PBEsol gives wurtzite Al0.67Sc0.33N with Mg on 12.5% of the cation sites and compensating vacancies on 4.17% of the N sites (stress-free, one quasi-random Al26Sc16Mg6N46 cell, single domain) (remark: not checked against measurements) an elastic stiffness C11 of 247 GPa, an elastic stiffness C12 of 132 GPa, an elastic stiffness C13 of 116 GPa, an elastic stiffness C33 of 129 GPa and an elastic stiffness C44 of 91 GPa.